Computed values

Task: estimate the PBEsol on HSE06 geometries result for the complex formed by carbon at the oxygen position and silicon at the hafnium position (C_O–Si_Hf) in monoclinic HfO2 in P2_1/c (charge +1, spin 1/2, on the O site with 4 Hf at a mean 2.20 Å, about C1 symmetry, nucleus: O with 3 Hf at 2.01 to 2.13 Å, 3.13 Å from the atom with the most spin) (remark: this charge is never the stable one).
Answer: ¹⁷O isotropic hyperfine coupling constant -2.91 MHz, electron–nuclear dipolar coupling constant T for ¹⁷O (A∥ = A_iso + 2T) -2.08 MHz, ¹⁷O quadrupolar coupling constant C_Q 0.37 MHz and spin density integrated over the atom's Voronoi cell 0.016 electrons

Task: estimate the r2SCAN on HSE06 geometries result for a vacancy of Si next to interstitial H in Si2N2O in Cmc21 (charge -2, spin 1/2, about C1 symmetry, nucleus: O with 2 Si at 1.62 to 1.63 Å, 2.7 Å from the atom with the most spin) (remark: in a test radical the isotropic part was over 25% off the all-electron value).
Answer: ¹⁷O isotropic hyperfine coupling constant -2.65 MHz and electron–nuclear dipolar coupling constant T for ¹⁷O (A∥ = A_iso + 2T) -1.96 MHz

Task: estimate the r2SCAN on HSE06 geometries result for the complex formed by tungsten at the indium position and a gallium monovacancy (W_In–V_Ga) in GaInO4Zn in P2/m (Ga and Zn ordered in rows, charge +2, spin 1, on the In site with 6 O at a mean 2.19 Å, about C1 symmetry, nucleus: O with 2 Ga at 1.89 to 2.17 Å and 2 Zn at 1.98 to 1.99 Å, 4.27 Å from the atom with the most spin) (remark: in a test radical the isotropic part was over 25% off the all-electron value).
Answer: ¹⁷O isotropic hyperfine coupling constant -10.2 MHz and electron–nuclear dipolar coupling constant T for ¹⁷O (A∥ = A_iso + 2T) -6.70 MHz

Task: estimate the DFT-HSE06 result for Si on Hf's site in HfSiO4 in I41/amd (charge +1, spin 1/2, about C1 symmetry, nucleus: O with 1 Si at 1.57 Å and 1 Hf at 2.05 Å, 2.57 Å from the atom with the most spin) (remark: a lower, rearranged state exists).
Answer: ¹⁷O isotropic hyperfine coupling constant -13.3 MHz, electron–nuclear dipolar coupling constant T for ¹⁷O (A∥ = A_iso + 2T) -16.3 MHz, ¹⁷O quadrupolar coupling constant C_Q -3.18 MHz, EFG asymmetry (V_xx − V_yy)/V_zz 0.82, spin density integrated over the atom's Voronoi cell 0.094 electrons and l = 0 projected spin population in the atom's PAW sphere 0.002 electrons

Q: What does PBEsol on HSE06 geometries give for the complex formed by an indium monovacancy and hydrogen at an interstitial site (V_In–H_i) in bixbyite In2O3 (charge -1, spin 1/2, on the In site with 6 O at a mean 2.19 Å, about C1 symmetry, nucleus: O with 1 H at 2.05 Å and 3 In at 2.14 to 2.15 Å, 2.98 Å from the atom with the most spin) (remark: this charge is never the stable one)?
A: The ¹⁷O isotropic hyperfine coupling constant is -3.32 MHz, the electron–nuclear dipolar coupling constant T for ¹⁷O (A∥ = A_iso + 2T) is -9.46 MHz, the ¹⁷O quadrupolar coupling constant C_Q is 2.45 MHz and the spin density integrated over the atom's Voronoi cell is 0.060 electrons.

Task: estimate the PBEsol on HSE06 geometries result for beryllium at the silicon position (Be_Si) in low quartz (O2Si) (charge -1, spin 1/2, about C1 symmetry, nucleus: O with 1 Si at 1.61 Å and 1 Be at 1.65 Å, with the most spin).
Answer: ¹⁷O isotropic hyperfine coupling constant -21.3 MHz, electron–nuclear dipolar coupling constant T for ¹⁷O (A∥ = A_iso + 2T) -66.7 MHz and spin density integrated over the atom's Voronoi cell 0.435 electrons

Task: estimate the DD-PBE0 on HSE06 geometries result for iron at the titanium position (Fe_Ti) in rutile O2Ti (charge +1, spin 3/2, about C2v symmetry, nucleus: O with 3 Ti at 1.88 to 2.20 Å, 4.34 Å from the atom with the most spin) (remark: this charge is never the stable one; the ground state is unsure).
Answer: ¹⁷O isotropic hyperfine coupling constant 0.25 MHz, electron–nuclear dipolar coupling constant T for ¹⁷O (A∥ = A_iso + 2T) 0.29 MHz, ¹⁷O quadrupolar coupling constant C_Q -2.17 MHz and spin density integrated over the atom's Voronoi cell -0.004 electrons

Task: estimate the DD-PBE0 on HSE06 geometries result for the complex formed by fluorine at the oxygen position and hydrogen at an interstitial site (F_O–H_i) in α-Al2O3 (charge -1, spin 1/2, about C1 symmetry, nucleus: O with 4 Al at 1.84 to 2.13 Å, 2.13 Å from the atom with the most spin) (remark: this charge is never the stable one).
Answer: ¹⁷O isotropic hyperfine coupling constant -79.0 MHz, electron–nuclear dipolar coupling constant T for ¹⁷O (A∥ = A_iso + 2T) -6.26 MHz, ¹⁷O quadrupolar coupling constant C_Q 2.56 MHz and spin density integrated over the atom's Voronoi cell 0.055 electrons

Q: What does r2SCAN on HSE06 geometries give for the complex formed by a germanium monovacancy and an oxygen monovacancy (V_Ge–V_O) in argutite (GeO2) (charge -1, spin 1/2, about Cs symmetry, nucleus: O with 3 Ge at 1.87 to 1.92 Å, 2.65 Å from the atom with the most spin, mean of 2 alike) (remark: in a test radical the isotropic part was over 25% off the all-electron value)?
A: The ¹⁷O isotropic hyperfine coupling constant is -3.61 MHz and the electron–nuclear dipolar coupling constant T for ¹⁷O (A∥ = A_iso + 2T) is -4.59 MHz.

Task: estimate the DD-PBE0 on HSE06 geometries result for the complex formed by nitrogen at the oxygen position and a zinc monovacancy (N_O–V_Zn) in wurtzite OZn (charge 0, spin 1/2, about C1 symmetry, nucleus: O with 1 N at 1.37 Å and 2 Zn at 2.06 to 2.07 Å, part of the defect, 1.37 Å from the atom with the most spin) (remark: this charge is never the stable one).
Answer: ¹⁷O isotropic hyperfine coupling constant -32.2 MHz, electron–nuclear dipolar coupling constant T for ¹⁷O (A∥ = A_iso + 2T) -40.3 MHz, ¹⁷O quadrupolar coupling constant C_Q -11.4 MHz and spin density integrated over the atom's Voronoi cell 0.222 electrons

Task: estimate the PBEsol on HSE06 geometries result for iron at the gallium position (Fe_Ga) in β-Ga2O3 (charge +1, spin 2, on the Ga site with 6 O at a mean 2.00 Å, about C1 symmetry, nucleus: O with 3 Ga at 1.86 to 2.04 Å and 1 Fe at 2.16 Å, 2.16 Å from the atom with the most spin) (remark: the ground state is unsure).
Answer: ¹⁷O isotropic hyperfine coupling constant -12.5 MHz, electron–nuclear dipolar coupling constant T for ¹⁷O (A∥ = A_iso + 2T) -4.03 MHz, ¹⁷O quadrupolar coupling constant C_Q -2.36 MHz and spin density integrated over the atom's Voronoi cell 0.097 electrons

Task: estimate the DFT-HSE06 result for nitrogen at the oxygen position (N_O) in cassiterite (O2Sn) (charge +2, spin 1/2, about C1 symmetry, nucleus: O with 3 Sn at 2.07 to 2.09 Å, 2.55 Å from the atom with the most spin) (remark: this charge is never the stable one).
Answer: ¹⁷O isotropic hyperfine coupling constant -4.67 MHz, electron–nuclear dipolar coupling constant T for ¹⁷O (A∥ = A_iso + 2T) -9.26 MHz, ¹⁷O quadrupolar coupling constant C_Q 6.74 MHz, EFG asymmetry (V_xx − V_yy)/V_zz 0.25, spin density integrated over the atom's Voronoi cell 0.048 electrons and l = 0 projected spin population in the atom's PAW sphere 0.001 electrons

Task: estimate the DD-PBE0 on HSE06 geometries result for carbon at the oxygen position (C_O) in ordered Hf0.5Zr0.5O2 in Pc (polar orthorhombic phase, Hf and Zr in alternate (001) planes, charge +3, spin 1/2, on the O site with 2 Hf and 2 Zr at a mean 2.19 Å, about C1 symmetry, nucleus: O with 1 C at 1.38 Å, 2 Zr at 2.16 to 2.48 Å and 1 Hf at 2.29 Å, 1.38 Å from the atom with the most spin).
Answer: ¹⁷O isotropic hyperfine coupling constant -8.69 MHz, electron–nuclear dipolar coupling constant T for ¹⁷O (A∥ = A_iso + 2T) -15.4 MHz, ¹⁷O quadrupolar coupling constant C_Q -6.57 MHz and spin density integrated over the atom's Voronoi cell 0.091 electrons

Task: estimate the DFT-HSE06 result for chlorine at the oxygen position (Cl_O) in m-O2Zr (charge +2, spin 1/2, on the O site with 3 Zr at a mean 2.09 Å, about C1 symmetry, nucleus: O with 3 Zr at 2.05 to 2.18 Å, 2.62 Å from the atom with the most spin) (remark: this charge is never the stable one).
Answer: ¹⁷O isotropic hyperfine coupling constant -11.5 MHz, electron–nuclear dipolar coupling constant T for ¹⁷O (A∥ = A_iso + 2T) -10.3 MHz, ¹⁷O quadrupolar coupling constant C_Q -0.99 MHz, EFG asymmetry (V_xx − V_yy)/V_zz 0.54, spin density integrated over the atom's Voronoi cell 0.059 electrons and l = 0 projected spin population in the atom's PAW sphere 0.002 electrons